1. ordered Mg0.75Hg0.25Se [No. 215], Li-for-Mg substitution (LiMg): r2SCAN+rVV10, against HSE06's band edges deepest defect level measured from the nearest band edge 0.61 eV, position of the defect's donor level below E_CBM 1.86 eV, acceptor transition level of the dopant relative to the valence-band maximum 0.61 eV
2. ordered Hg0.2Cd0.8Te [No. 160], Sb-for-Te substitution (SbTe): r2SCAN+rVV10, against HSE06's band edges deepest defect level measured from the nearest band edge 0.41 eV, defect acceptor level above the valence band edge 0.41 eV, classical energy barrier to non-radiative capture at the defect 0.53 eV, acceptor-related photoluminescence band maximum ħω_max 0.50 eV